Computed values

Calculations on SiH3 adsorbed on Si-terminated tetragonal MoSi2(112) precovered with 2.4 (CH3)3CN per nm² (1.65 nm² cell) with RPBE//rev-vdW-DF2 (remark: the same calculation in rev-vdW-DF2 missed its lab check on clean surfaces; the clean surface's cell may differ in width) yield a ΔE_ads relative to the clean surface (positive = weaker adsorption) of 0.79 eV. Calculations on Ni(CO)4/Cl-covered δ-Ni2Si(100) (b < a < c, Ni-terminated, 3.8 Cl/nm²) (surface cell area 1.05 nm²) with RPBE//rev-vdW-DF2 (remark: the same calculation in rev-vdW-DF2 missed its lab check on clean surfaces; the layer rearranges into a higher form than its reference, and a lower one may exist; it may split as it lands; an adsorbed state may be short-lived) yield a ΔE_ads relative to the clean surface (positive = weaker adsorption) of 0.47 eV. Calculations on Ti(N(CH3)2)3Cp adsorbed on Si-terminated C54-TiSi2(111) precovered with 13.2 H per nm² (surface cell area 1.82 nm²) with rev-vdW-DF2 (remark: this method missed its lab check on clean surfaces; the search may have missed a lower arrangement of the layer; may include a further rebuilding of the surface; it binds differently on the clean surface) yield a ΔE_ads relative to the clean surface (positive = weaker adsorption) of 0.51 eV. Calculations on SiH3Cl on the Si-terminated IrSi(011) surface (axes b < a < c) with a precoverage of 7.6 Si per nm² (surface cell area 1.57 nm²) with r2SCAN+rVV10//rev-vdW-DF2 (remark: the same calculation in rev-vdW-DF2 missed its lab check on clean surfaces; an adsorbed state may be short-lived) yield a ΔE_ads relative to the clean surface (positive = weaker adsorption) of 0.05 eV. With r2SCAN+rVV10//rev-vdW-DF2, we obtain for HI(ads) on (CH3)3CN-precovered Mo(110) with a (CH3)3CN areal density of 2.9 × 10^14 cm⁻² (surface cell area 1.75 nm²) (remark: the same calculation in rev-vdW-DF2 missed its lab check on clean surfaces; an adsorbed state may be short-lived; the clean surface's cell may differ in width) a ΔE_ads relative to the clean surface (positive = weaker adsorption) of 0.24 eV. With rev-vdW-DF2, we obtain for TiI4 on the Al-terminated (110) surface of γ-TiAl bearing 6.6 I atoms per nm² (surface cell area 1.37 nm²) (remark: this method missed its lab check on clean surfaces; the surface itself rearranges; may include a further rebuilding of the surface; it binds differently on the clean surface) a ΔE_ads relative to the clean surface (positive = weaker adsorption) of 0.45 eV. With r2SCAN+rVV10//rev-vdW-DF2, we obtain for adsorbed BH2 on Ir(111) bearing 1.9 preadsorbed 1,1,1,5,5,5-hexafluoroacetylacetonate (hfac) groups per nm² (1.61 nm² cell, hfac: hexafluoroacetylacetonate) (remark: the same calculation in rev-vdW-DF2 missed its lab check on clean surfaces; the clean surface's cell may differ in width) a ΔE_ads relative to the clean surface (positive = weaker adsorption) of 0.10 eV. Calculations on an adsorbed iodine atom on a ruthenium (0001) surface already carrying 1.9 cyclopentadienyl ligands per square nanometer (surface cell area 1.59 nm²) with r2SCAN+rVV10//rev-vdW-DF2 (remark: the same calculation in rev-vdW-DF2 missed its lab check on clean surfaces; the clean surface's cell may differ in width) yield a ΔE_ads relative to the clean surface (positive = weaker adsorption) of 0.16 eV. Calculations on the SiH2I2 adsorbate on the NiSi(111) slab with mixed Ni–Si termination and a pre-existing I adlayer of 5.2 atoms/nm² (surface cell area 1.16 nm²) with RPBE//rev-vdW-DF2 (remark: the same calculation in rev-vdW-DF2 missed its lab check on clean surfaces; it may split as it lands; an adsorbed state may be short-lived; it binds differently on the clean surface) yield a ΔE_ads relative to the clean surface (positive = weaker adsorption) of 0.07 eV. With r2SCAN+rVV10//rev-vdW-DF2, we obtain for the Ta(CH3)3Cl2 adsorbate on the Al termination of Al3Ta(110) with an existing C2H5 adlayer (5.0 C2H5 nm⁻²) (surface cell area 1.4 nm²) (remark: the same calculation in rev-vdW-DF2 missed its lab check on clean surfaces; it binds differently on the clean surface) a ΔE_ads relative to the clean surface (positive = weaker adsorption) of 0.09 eV. Calculations on AlH(CH3)/RuAl(100) (Al-terminated) with 3.1 Cp/nm² preadsorbed (surface cell area 1.61 nm²) with RPBE//rev-vdW-DF2 (remark: the same calculation in rev-vdW-DF2 missed its lab check on clean surfaces; the clean surface's cell may differ in width) yield a ΔE_ads relative to the clean surface (positive = weaker adsorption) of 0.39 eV. With rev-vdW-DF2, we obtain for Al(CH3CH(CH2)CH3)3 adsorbed on Al/Sc-terminated Al3Sc(111) precovered with 2.5 (Cp) per nm² (surface cell area 2.03 nm²) (remark: this method missed its lab check on clean surfaces; it binds differently on the clean surface) a ΔE_ads relative to the clean surface (positive = weaker adsorption) of 0.43 eV. Calculations on Cu(P(CH3)3)(acac) adsorbed on Al-terminated θ-CuAl2(001) precovered with 21.9 Cu per nm² (1.83 nm² cell, acac: acetylacetonate) with r2SCAN+rVV10//rev-vdW-DF2 (remark: the same calculation in rev-vdW-DF2 missed its lab check on clean surfaces; the surface itself rearranges; a bond is so stretched that an adsorbate may be little more than its pieces; the layer rearranges into a lower form than its reference; an adsorbed state may be short-lived; it may split as it lands; the layer is metastable; the clean surface was searched harder than the layer) yield a ΔE_ads relative to the clean surface (positive = weaker adsorption) of 0.37 eV. With r2SCAN+rVV10//rev-vdW-DF2, we obtain for SiH3SiH2SiH2_ad on the CoSi(100) facet terminated by both Co and Si and already bearing PF3 at a surface density of 4.3 nm⁻² (surface cell area 1.17 nm²) (remark: the same calculation in rev-vdW-DF2 missed its lab check on clean surfaces; an adsorbed state may be short-lived; an adsorbate has partly split; the slab's lower magnetic state isn't used) a ΔE_ads relative to the clean surface (positive = weaker adsorption) of 3.07 eV. With RPBE//rev-vdW-DF2, we obtain for Nb(CH3)3Cl2 adsorbed on Si-terminated NbSi2(10-12) precovered with 5.2 I per nm² (1.53 nm² cell) (remark: the same calculation in rev-vdW-DF2 missed its lab check on clean surfaces; it binds differently on the clean surface) a ΔE_ads relative to the clean surface (positive = weaker adsorption) of -0.20 eV. With optB88-vdW//rev-vdW-DF2, we obtain for Rh(cod)Cp adsorbed on Rh(211) precovered with 7.9 NH per nm² (1.78 nm² cell, cod: 1,5-cyclooctadiene) (remark: the same calculation in rev-vdW-DF2 missed its lab check on clean surfaces; it binds differently on the clean surface) a ΔE_ads relative to the clean surface (positive = weaker adsorption) of 1.83 eV.